Calculations on a Si dangling bond (backed by three N) near the interface of Si3N4 on the polar faces of Al0.25Ga0.75N (1.0 Å into the amorphous Si3N4 from interface 2, the N face, (000-1), of Al0.25Ga0.75N against Si3N4, total charge 0, reaction: Si• + H2 → Si-H + H) with RPBE (remark: one path at one site in one model; the products have a lower arrangement; not checked against measurements) yield a final-state energy relative to the isolated neutral dangling bond and gas-phase H$_2$ of 1.05 eV. With HSE06, we obtain for a threefold-coordinated Ga atom with one dangling bond and three N neighbours, near the interface between Al$_2$SiO$_5$ and GaN(0001) (0.9 Å into the GaN from interface 1, the Ga face, (0001), of GaN against Al2SiO5, total charge 0, reaction: Ga• + H2 → Ga-H + H) (remark: one path at one site in one model; the end was held apart, and is no minimum; the released atom ends up bonded, not free; not checked against measurements) a final-state energy relative to the isolated neutral dangling bond and gas-phase H$_2$ of 1.54 eV. Calculations on a Si dangling bond back-bonded to three O atoms near the interface of SiO$_2$ on Si$_{0.75}$Ge$_{0.25}$(110) strained to Si (4.3 Å into the amorphous SiO2 from interface 2, total charge 0, reaction: Si• + H2 → Si-H + H) with HSE06 (remark: one path at one site in one model; the products have a lower arrangement; this method missed its lab check) yield a final-state energy relative to the isolated neutral dangling bond and gas-phase H$_2$ of 0.53 eV.